rutile titanium dioxide, interstitial aluminum diffusion, +3 charge state by CCSD(T) embedded in RPA+ (remark: this method missed its lab check) => E_mig for diffusion along [0 0 1] 0.31 eV
ZnSe, Ar migration by the interstitial mechanism, zinc-blende, charge 0 by RPA+ on HSE06's orbitals (remark: this method missed its lab check) => energy barrier for migration in three dimensions 0.59 eV
MgLa₂GeO₆ (space group R3̄, No. 148), interstitial magnesium diffusion, ion charge: 2, path: the easiest by r2SCAN on a learned potential's paths => migration barrier 0.18 eV
ordered In₀.₅Al₀.₅As (space group R3m, No. 160), Va(Al) migration, ion charge: 3, path: the easiest by HSE06 on a learned potential's paths => migration barrier 1.76 eV
wurtzite aluminum nitride, vacancy-mediated iron diffusion on the aluminum sublattice, -3 charge state, unpaired electrons: 5 by hybrid DFT (HSE06) => migration energy for two-dimensional diffusion in the (0 0 1) plane 2.33 eV, maximum saddle-point energy of jumps in which the solute moves 1.41 eV
rhombohedral yttrium oxyfluoride, vacancy-mediated tin diffusion on the yttrium sublattice, -2 charge state by RPA+ on HSE06's orbitals (remark: this method missed its lab check) => barrier height for (0 0 1) in-plane migration 3.33 eV
zircon-type ZrSiO₄, interstitial magnesium diffusion, +2 charge state by hybrid DFT (HSE06) => migration barrier height along [0 0 1] 0.31 eV
bixbyite indium(III) oxide, interstitial antimony diffusion, +5 charge state by RPA+ on HSE06's orbitals (remark: In r2SCAN a form with the displaced host atom further from the guest, or the host further rearranged, lies up to 1.4 eV below the lowest compact form; r2SCAN's value in the smaller cell, where this and the later corrections are taken, differs from the larger cell's by 0.22 eV; this method missed its lab check) => energy barrier for migration in three dimensions 1.70 eV
fluorite-type cobalt disilicide, vacancy-mediated palladium diffusion on the cobalt sublattice by DFT (r2SCAN) => 3D migration energy barrier E_m 2.61 eV, maximum saddle-point energy of jumps in which the solute moves 2.61 eV
rhombohedral BTO, Va(O) migration, ion charge: -2, path: the easiest by r2SCAN on a learned potential's paths => migration barrier 0.60 eV
zinc-blende cadmium telluride, interstitial bromine diffusion, -1 charge state by RPA+ on HSE06's orbitals (remark: this method missed its lab check) => energy barrier for migration in three dimensions 0.76 eV
SiC, Li migration by the interstitial mechanism, 4H, charge +1 by DFT (r2SCAN) (remark: this method missed its lab check) => barrier height for (0 0 1) in-plane migration 2.01 eV